Simulation summary

Crystal; Space group; System; Functional; Result
rhombohedral VZnN₂; R-3m; -; GGA-PBEsol; B0 251 GPa
triclinic ScO₂; P-1; ε = +3% along [001], all other strain components zero; r2SCAN+D3(BJ); "density of states within about 0.2 eV of the Fermi energy 0.314 states/eV per atom; E_strained − E_unstrained 6.603 meV per atom; uniaxial tensile stress (negative in compression) 6.227 GPa"